F_O in amorphous In-Ga oxide (In:Ga = 1:1), O position with first-shell Ga at 1.84, 1.85 Å and In at 2.18 Å in the undefected host, EF at the CB minimum, (1/2)F2 and (1/2)O2 as energy references; HISS (remark: a learned potential made the glass; not checked against measurements; one site in one model); formation energy of the defect in the +1 charge state: 0.14 eV; formation energy of the defect in the -1 charge state: 1.59 eV
F on O's site in amorphous Ga-Zn oxide (Ga:Zn = 2:1), at an O site originally bonded to Ga at 1.89 Å, Ga at 1.93 Å, Ga at 1.96 Å, Fermi level at the conduction band minimum, against ½F2 and ½O2; DD-PBE0 (remark: a learned potential made the glass; not checked against measurements; one site in one model; includes a lasting rearrangement of the glass); formation energy of the defect in the -1 charge state: -1.07 eV